First-principles data

| Crystal | Case | Theory | Remark | Result |
|---|---|---|---|---|
| TiN(100) (clean surface) | Cl atom (bonded to Si, and to Ti of the surface; one of 2 alike) of intact adsorbed SiMe2Cl2, areal coverage of 0.86 per square nanometer | PBEsol ΔSCF on r2SCAN+rVV10 geometries | its lab check passed, but had no case like this; partly dissociated, with a bond stretched by over 18%; at best metastable, as a reacted form is lower | Cl 2p3/2 core-level binding energy relative to E_F (calibrated against one experimental peak) 199.22 eV |
| amorphous HfO2 bearing 6.7 OH groups per square nanometer | Cl atom (in AlCl2; bonded to Al; accepting 2 H bonds from O) of the adsorbed product of the step O-H* + AlCl3 → O-AlCl2* + HCl, areal coverage of 0.84 per square nanometer | PBEsol ΔSCF on r2SCAN+rVV10 geometries | its lab check passed, but had no case like this; one small patch, and a learned potential made the glass; the product may have lower forms | E_B(Cl 2p3/2) (adsorbate-free surface E_vac = 0, calibrated to one experimental line) 203.64 eV |
| clean m-ZrO2(-111) | Cl atom (in Cl3Ge; bonded to Ge) of reacted GeCl4 (split into Cl3Ge (on O and Zr) and Cl (on Zr)), areal coverage of 0.75 per square nanometer | PBEsol ΔSCF on r2SCAN+rVV10 geometries | its lab check passed, but had no case like this; other products may be lower | E_B(Cl 2p3/2) (adsorbate-free surface E_vac = 0, calibrated to one experimental line) 205.44 eV |
| AlN(10-10), with one NH2 on each top Al and one H on each top N | Cl atom (bonded to Al; accepting 3 H bonds from N; one of 2 alike) of intact adsorbed AlCl3, coverage 1.08 per nm² | r2SCAN ΔSCF on r2SCAN+rVV10 geometries | its lab check passed, but had no case like this | E_B(Cl 2p3/2) (adsorbate-free surface E_vac = 0, calibrated to one experimental line) 202.16 eV |
| adsorbate-free Ir (111) facet | Cl atom (in Cl3Ti; bonded to Ti) of the adsorbed product of the step TiCl4 → TiCl3* + Cl*, areal coverage of 0.98 per square nanometer | RPBE ΔSCF on r2SCAN+rVV10 geometries | its lab check passed, but had no case like this; the product may have lower forms | Cl 2p3/2 core-level binding energy relative to E_F (calibrated against one experimental peak) 198.15 eV |
| adsorbate-free Ta (110) facet | Cl atom (bonded to Mo) of intact adsorbed MoCl5, areal coverage of 0.81 per square nanometer | r2SCAN ΔSCF on r2SCAN+rVV10 geometries | its lab check passed, but had no case like this; at best metastable, as a reacted form is lower; a charge-transfer final state, so the main line may lie higher | Cl 2p3/2 core-level binding energy relative to E_F (calibrated against one experimental peak) 197.34 eV |
| bare Co(0001) | Cl atom (in Cl4W; bonded to W, and to Co of the surface; one of 2 alike) of reacted WCl6 (split into Cl4W (on Co) and 2 × Cl (on Co)), coverage 1.19 per nm² | PBEsol ΔSCF on r2SCAN+rVV10 geometries | its lab check passed, but had no case like this; other products may be lower | Cl 2p3/2 core-level binding energy relative to E_F (calibrated against one experimental peak) 198.64 eV |
| adsorbate-free Pt (111) facet | Cl atom (bonded to 3 Pt of the surface) of reacted Si2Cl6 (split into Cl3Si (on Pt), Cl2Si (on Pt) and Cl (on Pt)), areal coverage of 0.94 per square nanometer | PBEsol ΔSCF on r2SCAN+rVV10 geometries | its lab check passed, but had no case like this; other products may be lower | Cl 2p3/2 core-level binding energy relative to E_F (calibrated against one experimental peak) 198.48 eV |